Formula & Symmetry & Case & Method & Density of states within about 0.2 eV of the Fermi level [states/eV per atom] \\
\hline
orthorhombic PtCu$_5$ & Cmmm & uniaxial ε_[001] = +2%, ε$_⊥$ = 0 & LDA & 0.318 \\